crystal & functional & remark & result \\
\hline
(Sc2O3)0.279(Al2O3)0.271(HfO2)0.45 glass & r2SCAN with HSE06's shift & a learned potential made the glass & calculated Tauc band gap 5.69 eV; index of refraction at 633 nm 1.965 \\
amorphous Ta54Ge26Ti20 oxide & r2SCAN with HSE06's shift & a learned potential made the glass & calculated Tauc band gap 4.54 eV; index of refraction at 633 nm 2.068 \\
(Ta2O5)0.449(ZrO2)0.551 glass & r2SCAN with HSE06's shift & a learned potential made the glass & calculated Tauc band gap 4.75 eV; index of refraction at 633 nm 2.134 \\
Ga10Ge49Se41 glass (at.%) & r2SCAN with HSE06's shift & a learned potential made the glass; this method failed a lab check: Tauc gap, between like materials & calculated Tauc band gap 0.635 eV \\